DFT-r2SCAN predicts that Pb₅Se₂Sn₂Te₅ (Cm) has a unit-cell edge length a of 7.817 angstrom, a unit-cell parameter b of 4.518 angstrom and a c of 25.94 angstrom.

WC predicts that a (110) slab of FeGaRhRu (F4̄3m) (6.3 Å thick film) has a near-Fermi-level density of states (DOS, window half-width ≈ 0.2 eV) of 1.043 states/eV per atom, a spin polarization near the Fermi level of 9.04 % and a max. atomic spin moment ms of 3.077 Bohr magnetons.

DFT-r2SCAN predicts that substitutional Ir on the Co site (IrCo) in CoSb₃Zr₅ (P6₃/mcm) (substitution level 1/4) has a near-Fermi-level density of states (DOS, window half-width ≈ 0.4 eV) of 0.648 states/eV per atom.

r2SCAN+D3(BJ) gives Mg₂SSe₅Zn₄ (P3m1) a calculated largest gap near EF of 2.215 eV and a calculated gap between the highest occupied and lowest unoccupied levels of 2.215 eV.

DFT-HSE06 gives Ni₂Pd₄Pt₃ (Fmm2) a calculated electronic band gap of 0.0 eV.

DFT (LDA) predicts that a neutral Y vacancy (VY) in Ag₅Y (F4̄3m) (24-atom cell, Ag-rich growth conditions) (remark: doubtful: it includes the strain energy of another functional's geometry) has an E_form of 2.8 eV.

DFT-r2SCAN gives Co₃Cu₃Ni₂ (R3m) an E_form of 0.1 eV atom⁻¹.

MN15 predicts that O₆PbSr₄ (R3̄c) has a strong optical absorption onset E_onset at 10 μm⁻¹ of 5.575 eV, a power reflection coefficient at 589 nm of 9.030 %, a n(589 nm) of 1.859, an absorption index k at 589 nm of 0.000, a n(193 nm) of 2.046 and an absorption index k at 193 nm of 0.641.